Simulation summary

With r2SCAN shifted to the HSE06 gap, we obtain for ZrBa4O6 (No. 167) an ordinary refractive index at 589 nm of 2.00 and a real part of the refractive index for E ∥ c at 589 nm of 2.04.

Calculations on C22H12Cl2N2O (No. 2) with r2SCAN+rVV10 shifted to the HSE06 gap yield an index of refraction at 589 nm for light polarized 42° from the c-axis of 1.70, an index of refraction at 36° to the b-axis for a wavelength of 589 nm of 2.13 and an index of refraction at 23° to the a-axis for a wavelength of 589 nm of 2.17.

Calculations on palladium sulfate (No. 15) with r2SCAN shifted to the HSE06 gap yield an index of refraction along b at a wavelength of 589 nm of 1.88, an index of refraction at 33° to the a-axis for a wavelength of 589 nm of 1.88 and an index of refraction at 589 nm for light polarized 24° from the c-axis of 2.03.

With r2SCAN shifted to the HSE06 gap+SOC, we obtain for PbZnS2O8 (No. 148) an ordinary refractive index at 589 nm of 1.87 and a real part of the refractive index for E ∥ c at 589 nm of 1.84.

With r2SCAN+rVV10 shifted to the HSE06 gap, we obtain for SnAg2TeSe2 (No. 36) an index of refraction for a-polarized light (589 nm) of 3.22, an index of refraction along b at a wavelength of 589 nm of 3.11 and a real part of the refractive index for E ∥ c at 589 nm of 2.81.

With r2SCAN shifted to the HSE06 gap, we obtain for PdBiAgF6 (No. 102) an ordinary refractive index at 589 nm of 1.80 and a real part of the refractive index for E ∥ c at 589 nm of 1.82.

Calculations on C20H13Cl2N3 (No. 2) with r2SCAN+rVV10 shifted to the HSE06 gap yield an index of refraction at 57° to the b-axis for a wavelength of 589 nm of 1.65, an index of refraction at 46° to the b-axis for a wavelength of 589 nm of 1.97 and an index of refraction at 589 nm for light polarized 38° from the c-axis of 2.14.

With r2SCAN shifted to the HSE06 gap, we obtain for SnCaSr (No. 62) an index of refraction for a-polarized light (589 nm) of 4.20, an index of refraction along b at a wavelength of 589 nm of 3.38 and a real part of the refractive index for E ∥ c at 589 nm of 4.26.

Calculations on Hg2TlKF8 (No. 10) with r2SCAN shifted to the HSE06 gap yield an index of refraction along b at a wavelength of 589 nm of 1.66, an index of refraction at 32° to the a-axis for a wavelength of 589 nm of 1.70 and an index of refraction at 589 nm for light polarized 37° from the c-axis of 1.75.

Calculations on PuCu2RbBr6 (No. 148) with r2SCAN+rVV10 shifted to the HSE06 gap yield an ordinary refractive index at 589 nm of 1.88 and a real part of the refractive index for E ∥ c at 589 nm of 1.75.

Calculations on CuSr2NSe (No. 123) with r2SCAN shifted to the HSE06 gap yield an ordinary refractive index at 589 nm of 2.63 and a real part of the refractive index for E ∥ c at 589 nm of 3.07.

Calculations on AcPmNa2Te4 (No. 10) with r2SCAN+rVV10 shifted to the HSE06 gap yield an index of refraction for 589 nm light polarized perpendicular to the bc-plane of 2.74, a real part of the refractive index for E ∥ c at 589 nm of 2.95 and an index of refraction along b at a wavelength of 589 nm of 2.96.

With r2SCAN shifted to the HSE06 gap, we obtain for Ca3Ga3N5 (P-1) an index of refraction at 19° to the b-axis for a wavelength of 589 nm of 2.36, an index of refraction at 589 nm for light polarized 31° from the c-axis of 2.37 and an index of refraction at 20° to the a-axis for a wavelength of 589 nm of 2.42.

Calculations on BiCdCa2Sb (No. 36) with r2SCAN+rVV10 shifted to the HSE06 gap yield an index of refraction for a-polarized light (589 nm) of 4.54, an index of refraction along b at a wavelength of 589 nm of 4.68 and a real part of the refractive index for E ∥ c at 589 nm of 4.23.

Calculations on In2GeIBrCl2 (I4mm) with r2SCAN+rVV10 shifted to the HSE06 gap yield an ordinary refractive index at 589 nm of 2.99 and a real part of the refractive index for E ∥ c at 589 nm of 3.01.

With r2SCAN shifted to the HSE06 gap, we obtain for VMgBiO5 (No. 14) a refractive index at 589 nm nearly normal to the bc plane of 2.09, an index of refraction at 589 nm for light polarized 5° from the c-axis of 2.15 and an index of refraction along b at a wavelength of 589 nm of 2.19.

Calculations on Sr2Te2S5 (No. 2) with r2SCAN+rVV10 shifted to the HSE06 gap yield an index of refraction at 589 nm for light polarized 40° from the c-axis of 3.34, an index of refraction at 43° to the b-axis for a wavelength of 589 nm of 2.59 and an index of refraction at 38° to the a-axis for a wavelength of 589 nm of 3.11.

With r2SCAN+rVV10 shifted to the HSE06 gap, we obtain for WMoTe2Se2 (P-3m1) an ordinary refractive index at 589 nm of 4.63 and a real part of the refractive index for E ∥ c at 589 nm of 3.66.

With r2SCAN+rVV10 shifted to the HSE06 gap, we obtain for TiP2S6 (Fdd2) an index of refraction for a-polarized light (589 nm) of 2.60, an index of refraction along b at a wavelength of 589 nm of 2.81 and a real part of the refractive index for E ∥ c at 589 nm of 3.12.

Calculations on LaAgS2O8 (No. 2) with r2SCAN shifted to the HSE06 gap yield an index of refraction at 589 nm for light polarized 26° from the c-axis of 1.72, an index of refraction at 34° to the b-axis for a wavelength of 589 nm of 1.74 and an index of refraction at 6° to the a-axis for a wavelength of 589 nm of 1.76.

With r2SCAN+rVV10 shifted to the HSE06 gap, we obtain for C16H16CdO10S (C2) an index of refraction at 589 nm for light polarized 10° from the c-axis of 1.75, an index of refraction along b at a wavelength of 589 nm of 1.75 and an index of refraction at 11° to the a-axis for a wavelength of 589 nm of 1.86.

Calculations on PdLa2O4 (No. 130) with r2SCAN shifted to the HSE06 gap yield an ordinary refractive index at 589 nm of 2.24 and a real part of the refractive index for E ∥ c at 589 nm of 2.18.

With r2SCAN shifted to the HSE06 gap, we obtain for ZnCd2CaO4 (No. 10) an index of refraction at 11° to the a-axis for a wavelength of 589 nm of 2.21, an index of refraction along b at a wavelength of 589 nm of 2.23 and an index of refraction at 589 nm for light polarized 30° from the c-axis of 2.23.

With r2SCAN shifted to the HSE06 gap, we obtain for Na3BiMg2O6 (C2/m) a refractive index at 589 nm normal to the ab plane of 1.83, an index of refraction along b at a wavelength of 589 nm of 1.92 and an index of refraction for a-polarized light (589 nm) of 1.93.